Relaxed structures from a DFT study of randomly placed W atoms on Rh sites in RhAl (Pm-3m); 2.8 per 100 lattice sites, or 6% of the Rh sites

They can include metastable forms, forms that only their symmetry keeps from distorting, and reference structures, such as a clean host or a free molecule. Many lattices were held, and may come from another functional. Learned potentials proposed many of the starting structures, and made any amorphous part.

A periodic cell (106 Al, 100 Rh and 6 W atoms), relaxed in PBEsol with the lattice free:
212
Lattice="-0.0001 -11.9134 5.9669 2.9802 -5.959 -11.9387 14.9114 2.9802 2.9868" pbc="T T T"
Al 4.479 -7.436 -10.464
W 2.944 -8.919 -8.994
Rh 5.991 -8.931 -8.982
Rh 11.975 -5.952 -8.951
Rh 2.976 -5.906 -8.975
Rh 5.935 -5.939 -8.958
W 8.951 -5.955 -8.94
Al 4.349 -10.459 -7.582
Al 7.584 -10.422 -7.591
Al 4.459 -13.39 -7.472
Al 7.464 -7.477 -7.466
Al 10.451 -7.452 -7.451
Al 4.456 -7.436 -7.477
Al 13.42 -7.438 -7.465
Al 4.472 -4.477 -7.465
Al 13.418 -4.471 -7.466
Al 16.381 -4.448 -7.481
Al 7.44 -4.465 -7.446
Al 10.437 -4.46 -7.45
Rh 2.975 -14.898 -5.971
Rh 5.964 -14.866 -5.971
Rh 2.944 -11.945 -5.957
Rh 8.989 -11.922 -5.968
Rh 11.946 -11.916 -5.971
W 5.971 -11.678 -5.973
W 5.965 -9.178 -5.966
Rh 14.891 -8.956 -5.97
Rh 8.987 -8.935 -5.95
Rh 11.939 -8.937 -5.967
Rh 5.968 -6 -5.959
Rh 11.919 -5.955 -5.954
Rh 14.852 -5.97 -5.988
Rh 3.02 -5.941 -5.953
Rh 2.994 -2.963 -5.972
Rh 5.964 -2.99 -5.978
Rh 8.937 -2.965 -5.952
Rh 11.91 -2.978 -5.979
Rh 14.889 -2.963 -6.025
Rh 2.964 -8.935 -5.927
Rh 8.948 -5.955 -5.91
Al 4.471 -16.374 -4.477
Al 7.45 -16.376 -4.485
Al 4.463 -13.384 -4.471
Al 7.469 -13.383 -4.465
Al 10.439 -13.402 -4.473
Al 13.42 -13.408 -4.483
Al 10.459 -10.424 -4.477
Al 13.421 -10.429 -4.476
Al 16.397 -10.431 -4.476
Al 4.458 -7.465 -4.465
Al 7.47 -7.467 -4.463
Al 10.437 -7.445 -4.47
Al 13.416 -7.444 -4.476
Al 16.378 -7.445 -4.472
Al 1.499 -4.467 -4.48
Al 4.483 -4.484 -4.483
Al 7.446 -4.485 -4.474
Al 10.422 -4.469 -4.467
Al 13.413 -4.473 -4.483
Al 16.384 -4.464 -4.474
Al 10.436 -1.492 -4.466
Al 13.415 -1.488 -4.485
Al 16.41 -1.486 -4.488
Al 4.346 -10.428 -4.358
Al 7.579 -10.418 -4.357
Rh 2.974 -14.867 -2.987
Rh 5.952 -14.877 -2.987
Rh 11.939 -14.883 -2.993
Rh 14.909 -14.89 -3.013
Rh 8.946 -14.843 -2.976
Rh 5.966 -11.918 -2.971
Rh 8.985 -11.903 -2.95
Rh 11.939 -11.914 -2.984
Rh 14.908 -11.921 -2.992
Rh 14.896 -8.955 -2.984
Rh 5.963 -8.928 -2.95
Rh 11.935 -8.939 -2.976
Rh 2.989 -5.967 -2.97
Rh 5.967 -5.982 -2.977
Rh 8.941 -5.968 -2.956
Rh 11.908 -5.968 -2.972
Rh 14.883 -6.007 -2.97
Rh 2.971 -2.994 -2.996
Rh 5.961 -3.029 -2.994
Rh 8.935 -2.993 -2.978
Rh 11.878 -2.982 -2.985
W 14.902 -2.971 -2.981
Rh 2.941 -11.919 -2.95
Rh 2.945 -8.929 -2.936
Rh 8.984 -8.925 -2.936
Al 4.478 -13.394 -1.491
Al 7.452 -13.395 -1.491
Al 10.441 -13.411 -1.485
Al 13.42 -13.408 -1.498
Al 16.401 -13.401 -1.495
Al 1.475 -10.422 -1.477
Al 4.476 -10.43 -1.473
Al 7.45 -10.43 -1.473
Al 10.454 -10.425 -1.476
Al 13.42 -10.427 -1.491
Al 16.392 -10.425 -1.491
Al 4.473 -7.451 -1.482
Al 7.454 -7.452 -1.48
Al 1.477 -7.436 -1.481
Al 10.447 -7.439 -1.475
Al 13.416 -7.447 -1.49
Al 16.379 -7.444 -1.493
Al 1.485 -4.469 -1.501
Al 4.478 -4.475 -1.505
Al 7.448 -4.473 -1.496
Al 10.432 -4.463 -1.492
Al 13.41 -4.47 -1.486
Al 16.398 -4.476 -1.49
Al 1.484 -1.491 -1.505
Al 4.47 -1.491 -1.495
Al 7.453 -1.487 -1.491
Al 10.438 -1.491 -1.502
Al 13.411 -1.485 -1.488
Rh 2.964 -11.907 -0.001
Rh 5.963 -11.914 -0.035
Rh 8.963 -11.907 0.001
Rh 11.936 -11.914 0.001
Rh 14.906 -11.9 -0.014
Rh 2.978 -8.935 0.011
Rh 5.966 -8.929 0.005
Rh 8.952 -8.935 0.016
Rh 11.928 -8.934 0.006
Rh 14.897 -8.934 0.004
Rh 2.982 -5.956 -0.004
Rh 5.968 -5.963 -0.005
Rh 8.951 -5.958 0.008
Rh 11.928 -5.953 0.007
Rh 14.896 -5.963 0.024
Rh 2.995 -2.98 -0.028
Rh 5.974 -2.999 -0.014
Rh 8.946 -2.975 -0.001
Rh 11.916 -2.978 0.012
Rh 14.908 -2.978 0.045
Rh 2.957 0.003 -0.006
Rh 5.962 0.003 0
Rh 8.975 0.003 -0.003
Rh 11.938 -0.001 -0.012
Rh 14.908 0.009 -0.015
Al 1.485 -13.399 1.486
Al 4.463 -13.409 1.488
Al 7.459 -13.41 1.489
Al 1.486 -10.426 1.501
Al 4.46 -10.418 1.499
Al 7.464 -10.42 1.499
Al 10.442 -10.429 1.5
Al 13.425 -10.423 1.495
Al 16.388 -10.427 1.505
Al 7.466 -7.454 1.494
Al 1.489 -7.447 1.495
Al 4.478 -7.445 1.495
Al 10.442 -7.445 1.495
Al 13.418 -7.441 1.496
Al 1.496 -4.468 1.475
Al 4.481 -4.462 1.48
Al 7.471 -4.466 1.483
Al 10.441 -4.463 1.492
Al 13.422 -4.46 1.495
Al 4.473 -1.492 1.483
Al 7.469 -1.474 1.476
Al 10.443 -1.482 1.493
Al 13.43 -1.487 1.487
Al 10.44 1.485 1.49
Al 13.425 1.486 1.482
Rh 6.021 -3.004 2.948
Rh 14.912 0.002 2.928
Rh 2.928 -11.916 2.981
W 5.961 -11.913 2.971
Rh 8.993 -11.914 2.982
Rh 11.937 -11.902 2.978
Rh 14.911 -11.864 2.979
Rh 2.967 -8.931 2.984
Rh 5.968 -8.89 2.983
Rh 8.967 -8.923 2.989
Rh 11.934 -8.928 2.983
Rh 14.902 -8.916 2.983
Rh 2.998 -5.983 2.951
Rh 6.012 -5.965 2.951
Rh 8.967 -5.956 2.984
Rh 11.93 -5.955 2.983
Rh 14.907 -5.956 2.996
Rh 8.975 -2.983 2.983
Rh 11.936 -2.978 2.986
Rh 14.908 -2.989 2.986
Rh 11.935 0.002 2.963
Al 1.491 -10.422 4.477
Al 4.466 -10.416 4.485
Al 7.455 -10.422 4.48
Al 10.442 -10.428 4.469
Al 13.423 -10.421 4.467
Al 4.491 -7.427 4.464
Al 7.461 -7.445 4.474
Al 10.442 -7.448 4.476
Al 13.417 -7.445 4.479
Al 7.477 -4.465 4.473
Al 10.445 -4.466 4.475
Al 13.41 -4.478 4.474
Al 13.405 -1.493 4.463
Rh 14.867 -3.042 5.935
Rh 5.97 -8.914 5.971
Rh 8.95 -8.934 5.967
Rh 11.925 -8.938 5.959
Rh 14.891 -8.932 5.96
Rh 11.928 -5.965 5.967
Rh 14.902 -5.971 5.972
Al 7.454 -10.422 7.455
Al 13.42 -7.447 7.458
Rh 14.903 -8.923 8.93

A periodic cell (106 Al, 100 Rh and 6 W atoms), relaxed in PBEsol with the lattice free:
212
Lattice="-2.9714 11.9535 5.9672 2.9736 -5.9775 11.937 14.8639 2.9894 0.0014" pbc="T T T"
Al 1.48 1.497 1.502
Al 4.454 1.491 1.51
Al 7.425 1.492 1.499
Al 10.404 1.504 1.476
Al 7.442 4.473 1.493
Al 10.412 4.495 1.494
Al 13.388 4.496 1.492
Rh 2.97 -0.018 2.996
Rh 5.929 -0.023 2.981
Rh 0.001 2.95 2.993
Rh 5.943 2.941 2.991
Rh 2.967 2.966 2.999
Rh 8.927 2.991 2.981
Rh 11.899 3.042 2.982
Rh 14.878 2.992 3.006
W -0.025 5.976 2.991
Rh 2.97 5.984 3
W 5.971 5.983 2.988
Rh 8.972 5.986 2.982
Rh 11.906 5.986 2.983
Al 1.486 -1.512 4.484
Al 4.459 -1.504 4.471
Al 1.484 1.486 4.481
Al 4.451 1.497 4.467
Al 7.433 1.501 4.454
Al 10.425 1.504 4.455
Al 13.384 1.49 4.486
Al 1.49 4.481 4.485
Al 4.458 4.487 4.478
Al 7.444 4.475 4.481
Al 10.414 4.489 4.467
Al 13.384 4.479 4.475
Al -1.502 7.476 4.492
Al 1.481 7.467 4.486
Al 4.462 7.47 4.479
Al 7.439 7.481 4.483
Al 10.408 7.472 4.47
Al 13.37 7.461 4.495
Al 7.428 10.477 4.473
Al 10.399 10.454 4.467
Rh 5.934 0.028 5.927
Rh 8.926 0.036 5.934
Rh 8.903 8.936 5.948
Rh 8.871 11.959 5.914
Rh 2.974 -0.006 5.966
Rh 11.894 -0.001 6.018
Rh 14.875 -0.006 6.007
Rh 0.004 2.964 5.985
Rh 2.974 2.989 5.968
Rh 5.948 2.984 5.976
Rh 8.927 2.992 5.957
Rh 11.897 2.994 5.98
Rh 14.865 2.974 5.977
Rh 0.007 5.956 6.024
Rh 2.978 5.969 5.994
Rh 5.955 5.974 6.016
Rh 8.934 5.965 5.975
Rh 11.899 5.958 5.972
Rh 2.99 8.949 5.966
Rh 11.879 8.905 5.986
Rh 0.045 8.962 5.99
Rh 5.948 8.976 5.979
Rh -0.006 11.929 6.01
Rh 2.975 11.914 5.997
Rh 5.916 11.964 5.956
W 11.87 11.954 5.987
Al 7.436 -1.369 7.331
Al 4.48 -1.484 7.445
Al 10.387 -1.481 7.45
Al 7.435 10.457 7.444
Al 1.496 -1.502 7.465
Al 1.489 1.486 7.456
Al 4.461 1.499 7.453
Al 7.437 1.509 7.453
Al 10.41 1.498 7.456
Al 13.376 1.488 7.468
Al 1.482 4.48 7.463
Al 4.465 4.484 7.458
Al 7.437 4.484 7.454
Al 10.41 4.478 7.458
Al 13.38 4.474 7.461
Al 1.487 7.461 7.46
Al 4.469 7.463 7.455
Al 7.438 7.464 7.457
Al 10.406 7.456 7.461
Al 13.379 7.464 7.465
Al -1.491 10.446 7.483
Al 1.487 10.436 7.469
Al 4.468 10.448 7.464
Al 10.405 10.406 7.46
Al 13.381 10.444 7.474
Al 10.398 13.501 7.458
Rh 3.002 -2.98 8.945
Rh 2.972 0.004 8.93
Rh 5.932 0.039 8.937
Rh 8.934 0.037 8.941
Rh 2.973 2.987 8.94
Rh 8.923 2.998 8.945
Rh 14.865 2.985 8.947
Rh 5.943 8.949 8.944
Rh 2.981 8.95 8.944
Rh 5.903 11.949 8.939
W 8.937 11.951 8.932
W 6.182 -2.978 8.95
W 8.68 -2.983 8.951
Rh 11.894 0.005 8.967
Rh 14.867 0.003 8.963
Rh 5.949 2.996 8.952
Rh 11.894 2.986 8.959
Rh 0.003 5.969 8.973
Rh 2.978 5.968 8.953
Rh 5.952 5.967 8.961
Rh 8.924 5.955 8.956
Rh 11.895 5.96 8.954
Rh 14.864 5.968 8.954
Rh 8.923 8.904 8.951
Rh 11.906 8.928 8.979
Rh 0.025 8.95 8.971
Rh 11.937 11.945 9.006
Al 1.498 -1.492 10.435
Al 13.369 -1.489 10.444
Al 16.362 -1.48 10.444
Al 1.491 1.485 10.434
Al 4.458 1.497 10.438
Al 7.437 1.509 10.441
Al 10.404 1.503 10.444
Al 13.378 1.495 10.448
Al 1.479 4.47 10.433
Al 4.459 4.469 10.434
Al 7.442 4.474 10.44
Al 10.407 4.484 10.447
Al 13.379 4.48 10.443
Al 1.491 7.465 10.441
Al 4.464 7.468 10.429
Al 7.438 7.468 10.439
Al 10.403 7.468 10.449
Al 4.466 10.457 10.42
Al 7.445 10.459 10.428
Al 4.479 -4.482 10.458
Al 4.478 -1.476 10.45
Al 10.383 -1.477 10.458
Al 13.38 7.467 10.452
Al 10.411 10.451 10.455
Al 13.376 10.459 10.454
Al 7.433 -1.365 10.565
Rh 2.974 -5.924 11.936
Rh 2.976 -2.974 11.926
Rh 11.889 -2.98 11.942
Rh 14.851 -2.949 11.918
Rh 2.971 0.004 11.883
Rh 8.935 0.045 11.928
Rh 11.901 0.008 11.931
Rh 14.869 0.018 11.935
Rh 2.97 2.991 11.913
Rh 5.945 2.988 11.942
Rh 8.921 3.012 11.929
Rh 11.888 2.995 11.936
Rh 14.853 2.995 11.915
Rh 2.962 5.944 11.903
Rh 5.956 5.943 11.905
Rh 0.004 5.975 11.939
Rh 8.918 5.981 11.938
Rh 11.89 5.979 11.928
Rh 14.866 5.974 11.92
Rh 0.008 8.96 11.94
Rh 2.966 8.964 11.9
Rh 5.964 8.968 11.899
Rh 8.92 8.957 11.948
Rh 11.891 8.966 11.947
Rh 5.934 -2.974 11.975
Rh 8.927 -2.995 11.959
Rh 5.936 0.041 11.953
Al 4.459 7.352 13.307
Al 4.464 -1.49 13.438
Al 1.476 1.502 13.42
Al 4.448 1.501 13.442
Al 7.427 1.509 13.446
Al 10.422 1.521 13.433
Al 13.379 1.501 13.432
Al 16.347 1.493 13.413
Al 1.487 4.477 13.434
Al 4.451 4.47 13.436
Al 7.434 4.484 13.437
Al 10.4 4.497 13.432
Al 13.377 4.485 13.428
Al 1.508 7.464 13.421
Al 7.414 7.466 13.42
Al 10.397 7.482 13.433
Al 13.38 7.475 13.427
Al 10.397 10.457 13.44
Al 13.387 10.463 13.439
Al 7.426 -1.493 13.453
Rh 2.975 3.027 14.911
Rh 5.946 3.003 14.925
Rh 8.922 3.043 14.924
Rh 11.884 3.011 14.915
Rh 14.815 2.977 14.906
Rh -0.001 5.993 14.912
Rh 2.956 5.966 14.927
Rh 5.955 5.957 14.921
Rh 8.912 6.001 14.916
Rh 11.879 5.993 14.89
Rh 14.846 5.99 14.869
Rh 8.888 8.976 14.927
Rh 11.891 8.975 14.92
Al 1.482 4.472 16.415
Al 4.449 4.465 16.416
Al 7.434 4.481 16.411
Al 7.411 7.467 16.425
Al 10.4 7.479 16.41
Al 13.37 7.484 16.404
Al 4.454 7.354 16.538

A periodic cell (106 Al, 100 Rh and 6 W atoms), relaxed in PBEsol with the lattice free:
212
Lattice="-0.0022 -5.9594 11.9258 -8.9548 8.9362 5.9631 -11.9398 -8.938 -2.9787" pbc="T T T"
Al -10.459 -7.451 -1.495
Al -13.443 -7.448 -1.49
Rh -11.944 -8.936 -0.006
Rh -14.934 -5.962 0.009
Rh -11.952 -5.96 0.01
Rh -8.954 -5.954 0.042
Rh -8.95 -2.975 0.024
Rh -5.971 -2.981 0
Rh -0.037 -0.018 0.008
Al -13.438 -7.45 1.495
Al -10.439 -7.445 1.494
Al -16.419 -4.471 1.495
Al -13.428 -4.467 1.494
Al -10.448 -4.472 1.496
Al -7.465 -4.472 1.499
Al -4.477 -4.462 1.494
Al -13.42 -1.494 1.491
Al -10.444 -1.499 1.494
Al -7.464 -1.496 1.495
Al -4.479 -1.497 1.487
Al -1.499 -1.493 1.486
Al -4.483 1.482 1.492
Rh -8.941 -8.932 2.948
Rh -11.939 -2.98 2.938
Rh -2.983 -2.978 2.933
Rh -11.922 -8.928 2.954
Rh -11.939 -5.967 2.981
Rh -5.966 -5.951 2.993
Rh -14.925 -5.932 2.975
Rh -8.954 -5.944 2.998
Rh -17.918 -3.003 2.987
Rh -14.934 -2.975 2.975
Rh -8.948 -2.976 2.98
Rh -5.976 -2.978 2.973
Rh -17.907 -0.041 3.023
Rh -14.887 -0.012 2.999
Rh -11.921 0.008 2.978
Rh -8.952 -0.005 2.988
Rh -5.972 -0.009 2.978
Rh -2.988 0.004 2.953
Rh -8.945 2.97 2.986
Rh -5.973 2.956 2.984
Al -13.394 -10.425 4.472
Al -10.437 -10.438 4.478
Al -13.427 -7.452 4.471
Al -10.453 -7.455 4.483
Al -7.452 -7.443 4.474
Al -16.421 -4.461 4.475
Al -13.443 -4.47 4.471
Al -10.448 -4.469 4.481
Al -7.468 -4.461 4.488
Al -4.477 -4.463 4.482
Al -19.401 -1.484 4.467
Al -16.424 -1.485 4.473
Al -13.434 -1.482 4.473
Al -10.45 -1.487 4.476
Al -7.468 -1.496 4.481
Al -4.483 -1.483 4.469
Al -1.484 -1.479 4.465
Al -16.407 1.487 4.472
Al -13.421 1.495 4.478
Al -10.446 1.491 4.479
Al -7.465 1.485 4.473
Al -4.473 1.484 4.474
Al -13.425 4.468 4.471
Al -10.441 4.471 4.47
Al -7.458 4.465 4.469
Rh -6.001 0.015 5.947
Rh -2.992 0.046 5.918
Rh -11.941 5.958 5.944
Rh -11.963 -11.94 5.961
W -14.957 -8.949 5.95
Rh -11.941 -8.947 5.965
W -8.928 -8.938 5.983
Rh -11.948 -5.985 5.968
Rh -5.968 -5.958 5.968
Rh -14.943 -5.925 5.955
Rh -8.949 -5.923 5.97
Rh -17.929 -2.976 5.95
Rh -14.977 -2.961 5.963
W -11.954 -2.973 5.968
Rh -8.932 -2.959 5.967
Rh -6.011 -2.975 5.964
W -2.981 -2.968 5.965
Rh -17.914 0 5.971
Rh -14.935 0.022 5.966
Rh -8.959 0.019 5.964
Rh -11.945 0.06 5.967
Rh -14.913 2.986 5.978
Rh -11.934 3.003 5.963
Rh -8.957 2.985 5.962
Rh -5.976 2.976 5.957
Rh -8.958 5.954 5.953
Al -13.437 -7.461 7.447
Al -4.473 -7.456 7.449
Al -16.419 -4.468 7.444
Al -7.472 -4.458 7.448
Al -16.42 -1.484 7.449
Al -4.53 -1.498 7.446
Al -4.493 1.5 7.436
Al -7.466 4.47 7.45
Al -13.447 -10.436 7.458
Al -10.494 -10.436 7.451
Al -16.429 -7.446 7.453
Al -10.462 -7.449 7.463
Al -7.448 -7.435 7.473
Al -13.444 -4.476 7.459
Al -10.449 -4.467 7.457
Al -4.485 -4.471 7.456
Al -1.498 -4.48 7.457
Al -19.395 -1.488 7.455
Al -13.44 -1.479 7.46
Al -10.455 -1.483 7.459
Al -7.478 -1.49 7.452
Al -16.422 1.495 7.461
Al -13.432 1.498 7.457
Al -10.456 1.497 7.454
Al -7.473 1.49 7.455
Al -10.45 4.476 7.453
Rh -12.007 -11.924 8.948
W -8.952 -11.924 8.933
Rh -17.904 -5.967 8.895
Rh -14.914 -5.951 8.94
Rh -5.975 -5.958 8.945
Rh -3.01 -5.989 8.949
Rh -20.837 -2.983 8.94
Rh -17.889 -2.981 8.909
Rh -14.908 0.004 8.937
Rh -8.984 0.003 8.944
Rh -6.038 0 8.939
Rh -11.942 2.98 8.936
Rh -8.967 2.983 8.939
Rh -5.989 2.989 8.922
Rh -8.95 5.958 8.926
Rh -14.947 -8.939 8.993
Rh -11.963 -8.935 8.972
Rh -8.951 -8.9 8.984
Rh -5.939 -8.929 8.959
Rh -11.938 -5.97 8.953
Rh -8.958 -5.931 8.955
Rh -14.927 -2.977 8.954
Rh -11.945 -2.977 8.998
Rh -8.96 -2.971 8.963
Rh -6.004 -2.992 8.963
Rh -3.011 -3.022 8.987
Rh -11.94 0.012 8.955
Al -13.447 -10.43 10.438
Al -10.455 -10.429 10.43
Al -7.457 -10.426 10.433
Al -16.411 -7.452 10.437
Al -13.435 -7.452 10.437
Al -10.44 -7.457 10.43
Al -7.471 -7.455 10.431
Al -4.482 -7.452 10.432
Al -19.394 -4.464 10.434
Al -16.409 -4.466 10.433
Al -13.42 -4.478 10.437
Al -10.448 -4.469 10.436
Al -7.469 -4.471 10.437
Al -4.485 -4.47 10.432
Al -1.519 -4.472 10.43
Al -16.405 -1.506 10.432
Al -13.42 -1.491 10.44
Al -10.448 -1.495 10.44
Al -7.471 -1.486 10.435
Al -4.498 -1.502 10.445
Al -13.426 1.487 10.441
Al -10.451 1.49 10.439
Al -7.467 1.49 10.431
Al -10.445 4.471 10.44
Al -7.459 4.468 10.432
Rh -14.916 -8.952 11.943
Rh -11.933 -8.944 11.918
W -17.904 -5.972 11.939
Rh -14.864 -5.967 11.932
Rh -11.911 -5.966 11.93
Rh -8.952 -5.961 11.933
Rh -5.98 -5.966 11.925
Rh -3.008 -5.969 11.922
Rh -17.89 -2.984 11.898
Rh -14.868 -2.986 11.917
Rh -11.914 -2.989 11.947
Rh -8.948 -2.985 11.936
Rh -5.982 -2.988 11.935
Rh -14.862 -0.004 11.928
Rh -11.913 -0.021 11.931
Rh -8.952 -0.006 11.93
Rh -5.988 -0.012 11.929
Rh -11.941 2.926 11.923
Rh -8.955 2.965 11.911
Rh -3.018 -2.995 11.955
Al -16.406 -7.457 13.434
Al -19.448 -4.477 13.413
Al -16.366 -4.474 13.414
Al -13.411 -4.478 13.42
Al -10.437 -4.476 13.422
Al -7.464 -4.479 13.42
Al -16.358 -1.503 13.421
Al -13.412 -1.494 13.419
Al -10.436 -1.495 13.42
Al -7.458 -1.492 13.421
Al -4.484 -1.49 13.425
Al -10.449 1.486 13.415
Al -7.467 1.489 13.414
Rh -14.856 -2.984 14.912
Rh -11.91 -2.982 14.913
Rh -5.971 -0.055 14.913
Rh -11.93 -0.012 14.907
Rh -8.958 -0.018 14.906
Rh -9.01 2.966 14.902
Al -10.455 1.488 16.39
Al -7.474 1.483 16.408
